First-principles data

- S3Sc2Y [P-3m1], uniaxial [11-20] strain of -2%: r2SCAN volume 18.7 Å³ per atom
- AgAl6Cu3 [P3m1], fixed CoCu3Al6 cell: r2SCAN calculated band gap 0.00 eV
- C4H12F4O2S2Sn2 [P-1]: rVV10 formation energy -0.81 eV per atom
- Cs2USe4 [I4/mmm]: SevenNet-0 (machine-learned potential) (remark: without LO-TO splitting) highest zone-center phonon frequency 235 cm⁻¹
- HIOSr [C2/m]: HSE06 calculated smallest direct gap 4.921 eV
- In2Nb3Zn [P4/mmm], fixed Zr3ZnIn2 cell: SG4 shear modulus (Hill average) 42.96 GPa, Young's modulus (Hill average) 109.3 GPa, elastic constant C11 151.4 GPa, elastic constant C12 30.11 GPa, elastic constant C13 55.17 GPa, elastic constant C33 137.0 GPa
- C7H12Cl6N6O6 [C2], under 2 GPa: PET-OMat-S+D3(BJ) (machine-learned potential) (remark: without LO-TO splitting) highest zone-center phonon frequency 3660 cm⁻¹
- Fe8Pd3Pt2Ni3 [Amm2]: PBEsol density 11.14 g/cm³, mean distance to the nearest neighbour 2.527 Å, lattice constant a 2.622 Å, lattice constant b 5.218 Å, lattice constant c 29.04 Å, mean distance from the Pd site to its 12 nearest neighbours 2.622 Å
- AlGaN4Y2 [C2/m]: PBEsol (remark: doubtful) mean electron effective mass 0.36 electron masses
- Ca2Au4Zn3Ga [P-4m2], -3% uniaxial strain along [110]: r2SCAN energy relative to the unstrained cell 3.183 meV/atom, uniaxial stress, positive in tension -1.705 GPa
- GeSc2Ti [Cmcm]: PBEsol (remark: doubtful: it relaxed to a cell whose proportions differ from the given one's by over 8%) bulk modulus 91 GPa
- Bi2ScS4Cl [C2/m]: PET-OMAD-S (machine-learned potential) (remark: without LO-TO splitting) highest zone-center phonon frequency 298 cm⁻¹